Crystal	Method	Remark	Standard deviation over sites of the Fermi level, counted upwards from the conduction band minimum, at which the ion takes two electrons and parts into a neutral O vacancy and a distant ion (charge +1) [eV]
chlorine substituting for oxygen in amorphous InGaZnO4	DFT-r2SCAN	a learned potential made the glass; not checked against measurements; some of the neutral vacancies are shallow in r2SCAN, and may ionise in a larger cell	0.41